Calculated properties

Q: What does DFT-r2SCAN give for orthorhombic CoTh in Cmcm?
A: The ρ_calc is 11.83 g/cm³, the energy above the lowest-energy combination of other phases is -55 meV atom⁻¹, the cohesive energy of the solid is 5.50 eV/atom and the DOS at the Fermi level is 0.65 per eV per atom.

Task: estimate the DFT-r2SCAN result for tetragonal Co₂Ti₃ in P4/mmm.
Answer: ρ_calc 6.17 g/cm³, energy above the lowest-energy combination of other phases 16 meV atom⁻¹, cohesive energy of the solid 5.01 eV/atom and DOS at the Fermi level 0.71 per eV per atom

Q: What does DFT-r2SCAN give for orthorhombic CdS₃Zn₂ in Cmc2₁?
A: The ρ_calc is 4.40 g/cm³, the energy above the lowest-energy combination of other phases is 5 meV atom⁻¹ and the cohesive energy of the solid is 3.07 eV/atom.

Q: What does DFT-r2SCAN give for tetragonal FK₅La₄O₁₆Si₄ in I-4?
A: The ρ_calc is 4.36 g/cm³, the energy above the lowest-energy combination of other phases is -13 meV atom⁻¹ and the cohesive energy of the solid is 6.02 eV/atom.

Q: What does r2SCAN+rVV10 give for monoclinic Ag₂Ga₂S₃Te in C2?
A: The ρ_calc is 5.18 g/cm³, the energy above the lowest-energy combination of other phases is 24 meV atom⁻¹ and the cohesive energy of the solid is 3.52 eV/atom.

Q: What does DFT-r2SCAN give for triclinic ClN₃₆Y₃₀Zr₆ in P1 (nonmagnetic calculation)?
A: The ρ_calc is 5.96 g/cm³, the cohesive energy of the solid is 6.42 eV/atom and the DOS at the Fermi level is 0.123 per eV per atom.

Task: estimate the DFT-r2SCAN result for orthorhombic Co₂Pb₃Ru in Pmma.
Answer: ρ_calc 11.39 g/cm³, energy above the lowest-energy combination of other phases 344 meV atom⁻¹, cohesive energy of the solid 3.69 eV/atom and DOS at the Fermi level 0.69 per eV per atom

Task: estimate the DFT-r2SCAN result for tetragonal Ba₃S₅Ti in I4/mcm.
Answer: ρ_calc 4.10 g/cm³, energy above the lowest-energy combination of other phases -5 meV atom⁻¹ and cohesive energy of the solid 5.03 eV/atom

Task: estimate the DFT-r2SCAN result for tetragonal Ni₂TbZn₉ in I4₁/amd.
Answer: ρ_calc 8.27 g/cm³, energy above the lowest-energy combination of other phases -2 meV atom⁻¹ and DOS at the Fermi level 0.56 per eV per atom

Task: estimate the DFT-r2SCAN result for rhombohedral GaRh₃Sc₂ in R-3m.
Answer: ρ_calc 7.98 g/cm³, energy above the lowest-energy combination of other phases 164 meV atom⁻¹, cohesive energy of the solid 5.41 eV/atom and DOS at the Fermi level 0.47 per eV per atom

Q: What does DFT-r2SCAN give for SrZrO3 in Cmcm?
A: The ρ_calc is 5.41 g/cm³, the energy above the lowest-energy combination of other phases is 7 meV atom⁻¹ and the cohesive energy of the solid is 6.79 eV/atom.
In experiments on SrZrO3 (Pnma), the density is 5.48 g/cm³.

Task: estimate the DFT-r2SCAN result for BiGa2S4 in P4/nnc.
Answer: ρ_calc 4.52 g/cm³, energy above the lowest-energy combination of other phases -34 meV atom⁻¹ and cohesive energy of the solid 3.52 eV/atom

Task: estimate the DFT-r2SCAN result for Sr4Sn11WO16 in P1.
Answer: ρ_calc 5.87 g/cm³, energy above the lowest-energy combination of other phases 222 meV atom⁻¹ and cohesive energy of the solid 4.76 eV/atom

Task: estimate the r2SCAN+rVV10 result for monoclinic Ga₁₁La₆O₂₈Ta in C2.
Answer: ρ_calc 6.19 g/cm³, energy above the lowest-energy combination of other phases 19 meV atom⁻¹ and cohesive energy of the solid 5.99 eV/atom
Measurements on La3Ta0.5Ga5.5O14 (alloy, langasite type, P321) find a density of 6.12 g/cm³ (single crystal, 298 K).

Q: What does r2SCAN+D4 give for orthorhombic BiBr₂F in Immm?
A: The ρ_calc is 5.35 g/cm³ and the energy above the lowest-energy combination of other phases is 51 meV atom⁻¹.

Task: estimate the DFT-r2SCAN result for hexagonal potassium metaplumbate (K₂PbO₃) in P6₃/mcm.
Answer: ρ_calc 5.70 g/cm³, energy above the lowest-energy combination of other phases -60 meV atom⁻¹ and cohesive energy of the solid 3.58 eV/atom

Q: What does r2SCAN+rVV10 give for rhombohedral Rh₃S₂SnTl in R-3m?
A: The ρ_calc is 9.21 g/cm³, the energy above the lowest-energy combination of other phases is -28 meV atom⁻¹ and the cohesive energy of the solid is 4.74 eV/atom.

Q: What does r2SCAN+rVV10 give for orthorhombic BaBiPt in Pnma?
A: The ρ_calc is 10.82 g/cm³, the energy above the lowest-energy combination of other phases is 33 meV atom⁻¹, the cohesive energy of the solid is 4.47 eV/atom and the DOS at the Fermi level is 0.65 per eV per atom.

Task: estimate the BEEF-vdW result for tetragonal MgPd₂Tb₂ in P4/mbm.
Answer: ρ_calc 8.02 g/cm³ and DOS at the Fermi level 0.77 per eV per atom

Task: estimate the DFT-r2SCAN result for trigonal AuMg₃ in P-3c1.
Answer: ρ_calc 5.63 g/cm³, energy above the lowest-energy combination of other phases -37 meV atom⁻¹, cohesive energy of the solid 2.57 eV/atom and DOS at the Fermi level 0.28 per eV per atom

Q: What does DFT-r2SCAN give for tetragonal O₄Sr₅ in I4/m?
A: The ρ_calc is 4.60 g/cm³, the energy above the lowest-energy combination of other phases is 93 meV atom⁻¹ and the cohesive energy of the solid is 4.80 eV/atom.

Q: What does DFT-r2SCAN give for Ti5Ir3 in P4/mmm?
A: The ρ_calc is 11.18 g/cm³, the energy above the lowest-energy combination of other phases is 18 meV atom⁻¹, the cohesive energy of the solid is 6.41 eV/atom and the DOS at the Fermi level is 0.56 per eV per atom.

Task: estimate the DFT-r2SCAN result for tetragonal Cu₃Ga₈Pd in P4/mmm.
Answer: ρ_calc 7.62 g/cm³, energy above the lowest-energy combination of other phases 25 meV atom⁻¹, cohesive energy of the solid 3.37 eV/atom and DOS at the Fermi level 0.26 per eV per atom

Task: estimate the DFT-r2SCAN result for Ag3InGa2Se6 in I-4.
Answer: ρ_calc 5.62 g/cm³, energy above the lowest-energy combination of other phases 1 meV atom⁻¹ and cohesive energy of the solid 3.19 eV/atom

Q: What does r2SCAN+U give for trigonal barium nickel tantalate (Ba₃NiTa₂O₉) in P-3m1?
A: The ρ_calc is 7.95 g/cm³ and the energy above the lowest-energy combination of other phases is -55 meV atom⁻¹.
Experimentally, it has a density of 8.017 g/cm³ (1:2 ordered hexagonal perovskite, theoretical density from lattice parameters).

Task: estimate the r2SCAN+U result for tetragonal Cu₈O₁₆Sr₇Ti in I4/mmm.
Answer: ρ_calc 5.79 g/cm³, energy above the lowest-energy combination of other phases 133 meV atom⁻¹ and DOS at the Fermi level 0.11 per eV per atom

Q: What does DFT-r2SCAN give for monoclinic Ag₂GeS₃ in P2₁/c?
A: The ρ_calc is 4.79 g/cm³, the energy above the lowest-energy combination of other phases is 11 meV atom⁻¹ and the cohesive energy of the solid is 3.37 eV/atom.
In the lab, Ag2GeS3 (orthorhombic, Cmc21) shows a density of 4.828 g/cm³ (calculated from lattice parameters, X-ray).

Task: estimate the r2SCAN+D4 result for orthorhombic Hg₂O₄Si in Pbcn.
Answer: ρ_calc 7.96 g/cm³ and energy above the lowest-energy combination of other phases 24 meV atom⁻¹

Q: What does r2SCAN+rVV10 give for Rb2NaCeBr6 in Fm-3m?
A: The ρ_calc is 3.69 g/cm³, the energy above the lowest-energy combination of other phases is 74 meV atom⁻¹ and the cohesive energy of the solid is 3.60 eV/atom.

Q: What does DFT-r2SCAN give for Mn2Pd7Au3 in Fmmm?
A: The ρ_calc is 12.85 g/cm³, the energy above the lowest-energy combination of other phases is 9 meV atom⁻¹, the cohesive energy of the solid is 4.07 eV/atom and the DOS at the Fermi level is 0.53 per eV per atom.

Task: estimate the DFT-r2SCAN result for hexagonal Ga₂LaRh₃ in P6/mmm.
Answer: ρ_calc 9.29 g/cm³, energy above the lowest-energy combination of other phases -70 meV atom⁻¹, cohesive energy of the solid 5.19 eV/atom and DOS at the Fermi level 0.53 per eV per atom

Q: What does r2SCAN+rVV10 give for monoclinic Cd₂CuInSe₄ in Cm?
A: The ρ_calc is 5.69 g/cm³, the energy above the lowest-energy combination of other phases is 28 meV atom⁻¹ and the cohesive energy of the solid is 3.13 eV/atom.